DFT results

Ru segregated at the Σ9 (114)[11̄0] symmetric tilt grain boundary in fcc Cu (solute coverage of one atom per 1.08 nm²) was studied in PBEsol (remark: the same calculation in r2SCAN missed its lab check), where its E_seg at the most favorable segregation site, relative to a substitutional site in bulk Cu (negative if bound) equals -0.22 eV.